CaNiSb2 [P4/nmm] | r²SCAN | volume: 23.4 Å³/atom
Cl5Cs4Rb [Immm, no. 71] | r2SCAN+rVV10 | mean Bader basin volume (Cs): 39.7 Å³ | mean Bader basin volume (Rb): 30.0 Å³ | mean Bader basin volume (Cl): 39.7 Å³
C2S3TeY6 [C2/m, no. 12] | r²SCAN | mean Bader charge (Y): 1.79 e | mean Bader charge (C): -2.37 e | mean Bader charge (Te): -1.38 e | mean Bader charge (S): -1.55 e
BF3OSr [P21/c, no. 14] | r²SCAN | electrons per atom (filled shells, B 2p): 0.9 | band centre from the valence band top (filled shells, B 2p): -5.28 eV | electrons per atom (filled shells, O 2p): 5.0 | band centre from the valence band top (filled shells, O 2p): -2.18 eV | electrons per atom (filled shells, F 2p): 5.6 | band centre from the valence band top (filled shells, F 2p): -2.70 eV
Al4Se7Sn [Pmn21, no. 31], 119Sn Mössbauer spectrum | r2SCAN+rVV10 | isomer shift against CaSnO3 or SnO2 (Sn): 3.50 mm/s | quadrupole splitting (Sn): 1.18 mm/s | field gradient Vzz (Sn): -13.4 ×10²¹ V/m² | field gradient's asymmetry (Sn): 0.63
Fe2Na3Se4 [Pnma, no. 62] | r²SCAN | net moment: 0.00 μB/atom
BaCdHP [R-3m, no. 166] | r²SCAN | quadrupole coupling size (H): 0.018 MHz | highest NQR line (H): 0.013 MHz
BrCClTm2 [P3m1, no. 156] | r2SCAN+rVV10 | nearest neighbours (Tm–C): 2.47 Å | nearest neighbours (Tm–Cl): 2.71 Å | nearest neighbours (Tm–Br): 2.84 Å
AgInTe2 [Pna21, no. 33] | r2SCAN+rVV10 shifted to the HSE06 gap | refractive index at long wavelengths: 2.93 | electronic permittivity: 8.61 | refractive index at 589 nm: 3.32 | birefringence at long wavelengths: 0.009 | birefringence at 589 nm: 0.035 | onset of direct absorption at 1 per μm: 1.16 eV; vs experimental value: AgInTe2 (I-42d): electronic permittivity = 11.9 (298 K); AgInTe2 (chalcopyrite, I-42d): refractive index = 3.4
Sr2CuAu3Sn4 [P-4m2] | r²SCAN | reflectance (450 nm): 46 % | reflectance (550 nm): 45 % | reflectance (633 nm): 50 % | reflectance (650 nm): 53 %
L12 Mn3Sb | r²SCAN | bulk modulus: 70 GPa
La8Co4Au [C2/m] | r²SCAN | net moment: 0.00 μB/atom
NiScTi [Pnma, no. 62] | r²SCAN | field gradient Vzz (Sc): -1.09 ×10²¹ V/m² | field gradient's asymmetry (Sc): 0.26 | quadrupole coupling size (Sc): 5.82 MHz | highest NQR line (Sc): 1.24 MHz | field gradient Vzz (Ti): 2.51 ×10²¹ V/m² | field gradient's asymmetry (Ti): 0.25
O6ScSr2U [P21/c, no. 14] | HSE06 | computed least direct gap: 3.90 eV
TlAgZn2Cl6 [C2/c] | r2SCAN+rVV10 | mean Bader charge (Tl): 0.77 e | mean Bader charge (Ag): 0.63 e | mean Bader charge (Zn): 1.18 e | mean Bader charge (Cl): -0.63 e
Ti5Nb2Rh [Fmm2] | r²SCAN | mean Bader charge (Ti): 0.80 e | mean Bader charge (Nb): -0.92 e | mean Bader charge (Rh): -2.18 e
GeN2Sc4Sn [P-6m2, no. 187] | r²SCAN | energy of formation: -1.42 eV/atom
Rb2SSeSiTe [C2/m, no. 12] | r2SCAN+rVV10 | mean Bader basin volume (Rb): 30.4 Å³ | mean Bader basin volume (Si): 9.4 Å³ | mean Bader basin volume (Te): 56.1 Å³ | mean Bader basin volume (Se): 46.0 Å³ | mean Bader basin volume (S): 37.0 Å³
CsS2Tb [P63/mmc, no. 194] | r2SCAN+rVV10 | field gradient Vzz (Cs): -18.0 ×10²¹ V/m² | field gradient's asymmetry (Cs): 0.00 | quadrupole coupling size (Cs): 1.49 MHz | highest NQR line (Cs): 0.319 MHz | field gradient Vzz (S): -0.163 ×10²¹ V/m² | field gradient's asymmetry (S): 0.00
Mg14TiZn [P-6m2] | r²SCAN | mean Bader basin volume (Mg): 16.6 Å³ | mean Bader basin volume (Ti): 66.8 Å³ | mean Bader basin volume (Zn): 41.4 Å³
C6H10CdCl4N2 [P21/c, no. 14] | r2SCAN+rVV10 | hole mass (at 2° from the normal to the bc plane): 0.96 m_e | hole mass (along b): 1.9 m_e | hole mass (at 2° from c): 2.1 m_e
Heusler Co2MnSb [Fm-3m, no. 225] | r²SCAN | bulk modulus: 182 GPa
CoF6Th [R-3, no. 148] | HSE06 | computed band gap: 5.20 eV
AsFSrTi [P4/nmm, no. 129] | r²SCAN | permittivity at 633 nm (ε1): 11 | permittivity at 633 nm (ε2): 5.5